Simulation summary

Within DFT-PBEsol, Mg3Pt2In2 in No. 166 (remark: without LO-TO splitting) is found to have a top optical phonon of 303 cm-1.
Within PET-OMAD-S (machine-learned potential), Rb2SrCdSb2 in No. 115 is found to have an energy of formation of -0.59 eV/atom.
Within SevenNet-l3i5 (machine-learned potential), AlHf2NbO8 in No. 119 is found to have a lowest optical phonon at the zone centre (negative if imaginary) of 23.37 cm⁻¹.
Within DFT-PBEsol, LaOs2Ge2 in No. 139 is found to have a density of states within about 0.2 eV of the Fermi level of 0.542 states/eV per atom, a shear modulus (Hill average) of 68.05 GPa, a Young's modulus (Hill average) of 176.8 GPa, an elastic constant C11 of 235.8 GPa, an elastic constant C12 of 98.06 GPa and an elastic constant C13 of 110.6 GPa.
Within DFT (LDA), Ti2MoRh in No. 225 is found to have a calculated band gap of 0.00 eV.
Sc3HfCd4 in No. 123 was studied in DFT-HSE06 (remark: without LO-TO splitting), where its top optical phonon equals 199 cm-1.
Mg2GeS4 in Fd-3m was studied in DFT-HSE06, where its calculated smallest direct gap equals 1.324 eV and its hole mass (harmonic mean over directions) equals 0.436 m_e.
Within HSE06+BSE, C2H6Zn in No. 14 is found to have a binding energy of the lowest direct exciton of 1.417 eV, an energy of the lowest bright exciton of 4.335 eV and a refractive index at 589 nm with excitons of 1.852.
SrNiSO6 in No. 149 (+1% (0001) biaxial strain) was studied in DFT-PBEsol, where its volume equals 11.5 Å³/atom.
Within PET-OMat-S (machine-learned potential), HfIr7 in Fm-3m is found to have a lowest optical phonon at the zone centre (negative if imaginary) of 90.08 cm⁻¹.
La3Ni2N6 in No. 139 (at 6 GPa) was studied in MS-B86bl (remark: doubtful: the average over energy may be far from the value at the Fermi level itself, and can even change the other way), where its density of states within about 0.4 eV of the Fermi level equals 0.503 states/eV per atom.
Mg2La2Sb2As in No. 139 was studied in DFT-PBEsol, where its elastic constant C33 equals 113.9 GPa, its elastic constant C44 equals 21.10 GPa, its Poisson's ratio (Hill average) equals 0.251, its longitudinal speed of sound in a polycrystal equals 4.228 km/s, its transverse speed of sound in a polycrystal equals 2.439 km/s and its elastic Debye temperature equals 265.3 K.
Within DFT-PBEsol, Na4BaAs2 in R-3m is found to have a hole mass (harmonic mean over directions) of 0.595 m_e.
Within DFT-PBEsol, K4NaLiB2P4 in No. 8 (at 2 GPa) is found to have an onset of strong absorption (10 per μm) of 2.280 eV, a reflectance at 589 nm of 28.64 %, a refractive index at 589 nm of 3.296, an extinction coefficient at 589 nm of 0.144, a refractive index at 193 nm of 1.774 and an extinction coefficient at 193 nm of 1.593.
MnCo3Pt2Ni2 in P-4m2 was studied in HSE12s, where its density of states within about 0.2 eV of the Fermi level equals 0.344 states/eV per atom, its spin polarisation near the Fermi level equals -54.54 % and its largest spin moment on one atom equals 4.149 μB.
Within HISS+SOC, AgAu2Sn in Cmc21 is found to have a calculated band gap of 0.00 eV.
MnS6F2 in C2/m (spins alternating (110) planes) was studied in DFT-HSE06, where its largest spin moment on one atom equals 4.244 μB.
Within DD-r²SCANH, WMo2Se6 in No. 187 is found to have a calculated smallest direct gap of 1.875 eV.
C11H24Cl6Ga2Te2 in No. 2 was studied in DFT (LDA) (remark: doubtful: it includes the strain energy of another functional's geometry), where its energy of formation equals -0.38 eV/atom.
Co6Al in No. 148 was studied in PET-OMat-S (machine-learned potential), where its energy of formation equals -0.01 eV/atom.
KRuO3 in P21/m was studied in DFT (LDA) (remark: doubtful), where its volume equals 13.4 Å³/atom.
Within DFT-HSE06, K2AgAsSeS3 in No. 8 is found to have a calculated band gap of 1.97 eV.
Hf4Pt4TlInSb2 in No. 82 was studied in DFT-r2SCAN, where its lattice constant a equals 6.345 Å, its lattice constant c equals 12.73 Å, its density equals 13.33 g/cm³ and its mean distance to the nearest neighbour equals 2.734 Å.
Within DFT-PBEsol, BeZn3S3Se in No. 156 is found to have a static permittivity of 8.7.
Pb2CdZnSe4 in Pm (at 2 GPa) was studied in DFT-r2SCAN, where its calculated band gap equals 1.14 eV.
Within DFT-HSE06, NaTaF6 (sodium hexafluorotantalate) in No. 225 ((111) plane strained biaxially by +3%, remaining dimensions unchanged) is found to have a mean distance to the nearest neighbour of 1.969 Å, a shortest distance from Ta to its first shell of neighbours of 1.910 Å and a longest distance from Ta to its first shell of neighbours of 1.910 Å.
Within DFT-PBEsol, Hg3BiI3 in Pm (-4.5% uniaxial strain along [010], other dimensions held) is found to have a calculated band gap of 0.00 eV.
Within DFT (LDA), MgSnH6 in No. 148 (remark: doubtful: it includes the strain energy of another functional's geometry) is found to have an energy of formation of 0.08 eV/atom.
Within DFT-r2SCAN, MnFe3PdNi5 in No. 25 (remark: doubtful: it relaxed to a cell whose proportions differ from the given one's by over 8%) is found to have a calculated band gap of 0.00 eV.
Within HSE06@PBE, hexagonal lithium iodate (+2% strain along [0001], no Poisson relaxation) is found to have a calculated smallest direct gap of 4.965 eV.
Within SevenNet-l3i5 (machine-learned potential), MgZn5S5Se in No. 156 is found to have a shear modulus (Hill average) of 25.71 GPa, a Young's modulus (Hill average) of 68.15 GPa, an elastic constant C11 of 106.3 GPa, an elastic constant C12 of 47.23 GPa, an elastic constant C13 of 40.75 GPa and an elastic constant C33 of 114.8 GPa.
Within TASK, C6H13ClN2 in Cmc21 (remark: doubtful) is found to have a hole mass (harmonic mean over directions) of 7.879 m_e.